Calculated properties

Crystal, Space group, System, Theory, Remark, Smallest-magnitude principal value of the ²⁷Al hyperfine tensor [MHz], Principal ²⁷Al hyperfine coupling of second-largest magnitude [MHz], Principal ²⁷Al hyperfine coupling of largest magnitude [MHz]
wurtzite AlN, -, "pair made of Ga incorporated on the Al sublattice and Hf incorporated on the Al sublattice, charge 0, spin 1/2, about C1 symmetry, nucleus: Al with 4 N at 1.87 to 1.90 Å, 5.33 Å from the atom with the most spin", hybrid DFT (HSE06), the isotropic part lacks core polarization, 24.0, 24.1, 27.7
monoclinic Ga₂O₃, -, "pair made of Al incorporated on the Ga sublattice and Mg incorporated on the Ga sublattice, charge 0, spin 1/2, on the Ga site with 6 O at a mean 2.00 Å and the Ga site with 6 O at a mean 2.00 Å, about C1 symmetry, nucleus: Al with 6 O at 1.88 to 2.00 Å, part of the defect, 2.0 Å from the atom with the most spin", hybrid DFT (HSE06), the isotropic part lacks core polarization, -13.8, -16.9, -17.0
α-Al2O3, R-3c, "Mo on Al's site, charge +2, spin 1/2, about C1 symmetry, nucleus: Al with 6 O at 1.84 to 1.96 Å, 3.32 Å from the atom with the most spin", hybrid DFT (HSE06), the isotropic part lacks core polarization, 13.8, 14.1, 18.7
monoclinic ZrO2, P21/c, "Al on Zr's site next to N on O's site, charge +3, spin 1/2, on the O site with 3 Zr at a mean 2.09 Å, about C1 symmetry, nucleus: Al with 4 O at 1.81 to 1.89 Å and 1 N at 1.92 Å, part of the defect, 1.92 Å from the atom with the most spin", hybrid DFT (HSE06), the isotropic part lacks core polarization, 13.6, 14.3, 25.9